Formula; Case; Functional; Remark; Result
H-Si(111) surface with each top Si atom singly terminated; etch step (*Si)SiHCl2 + HCl(g) → *SiH + SiHCl3(g) (HCl breaking the last Si-Si back bond), periodic slab with a lateral area of 1.15 nm²; RPBE//r²SCAN+rVV10; r2SCAN+rVV10 missed its lab check on barriers; "activation barrier (from the adsorbed state) 1.74 eV; transition-state energy (relative to the separated reactants) 1.78 eV; reverse barrier (from the adsorbed products) 2.56 eV; overall barrier (largest rise from any state to a later one, desorption included) 1.78 eV"
dried amorphous SiO2, with strained, exposed Si and 1.4 free OH per nm²; reaction O-H* + AsH3 → O-AsH2* + H2, 1.45 nm² cell; rev-vdW-DF2//r²SCAN+rVV10; "r2SCAN+rVV10 missed its lab check on barriers; one patch of a glass that a learned potential made; the slab has a lower form"; "activation barrier (from the adsorbed state) 2.31 eV; transition-state energy (relative to the separated reactants) 1.95 eV"